Calculated properties

gallium(III) nitride, niobium replacing gallium, charge +1, spin 1/2, about C1 symmetry, nucleus: Ga with 4 N at 1.93 to 1.96 Å, 3.28 Å from the atom with the most spin, the higher in isotropic coupling's size of 2 such
functional: DD-PBE0 on HSE06 geometries
remark: the isotropic part lacks core polarization
Fermi contact term for ⁶⁹Ga: 100 MHz
b(⁶⁹Ga) (axial hf term, A∥ = a + 2b): 4.39 MHz